Calculated properties

Compound, Space group, System, Functional, Result
K3NaMoWO8, P3m1, +1% uniaxial strain along [11-20], GGA-PBEsol, volume 17.2 Å³ per atom
TiAgAl, Immm, -, GGA-PBEsol, longitudinal speed of sound in a polycrystal 5.599 km/s; transverse speed of sound in a polycrystal 2.988 km/s; elastic Debye temperature 393.6 K